First-principles data

crystal & system & method & remark & energy relative to the polar Pca21 film [meV per formula unit] \\
\hline
tetragonal (P42/nmc) Hf0.5Zr0.5O2 with Ga on 12.5% of the cation sites and compensating vacancies on 3.12% of the O sites & clamped to the polar phase's (111) plane at 0% biaxial strain, in its own lowest orientation, one quasi-random Hf14Zr14Ga4O62 cell & r2SCAN & the same calculation in r2SCAN+rVV10 missed its lab check; the tetragonal cell is distorted, and is tetragonal only on average & -23.9 \\
N-substituted t-phase HfO2 (space group P42/nmc), 3.12% of anion sites N, 1.56% of O sites vacant for charge compensation & clamped to the polar phase's (111) plane at +2% biaxial strain, in its own lowest orientation, Hf32O61N2 cell & LDA & the same calculation in r2SCAN+rVV10 missed its lab check; the tetragonal cell is distorted, and is tetragonal only on average & 16.4 \\